(0001) surface of β-Si₃N₄ covered with NH₂ (6.0 nm⁻²) and NH (6.0 nm⁻²), reaction N-W(NtBu)2(NMe2)* + NH3 + NH3 → N-W(NtBu)2(NH2)* + HNMe2 + NH3 (co-reactant's ligand exchange; following N-H* + W(NtBu)2(NMe2)2 → N-W(NtBu)2(NMe2)* + HNMe2; the grafted W is bonded to one NH of the surface), cell area 1.50 nm²
functional: r²SCAN+rVV10
zero-point energy correction to the activation barrier from the adsorbed state: -0.12 eV
ΔE_ZPE of the TS, referenced to infinitely separated reactants: 0.01 eV
zero-point correction to the co-adsorption energy of both molecules before reaction: 0.13 eV
ΔZPVE from isolated reactants to isolated products: 0.08 eV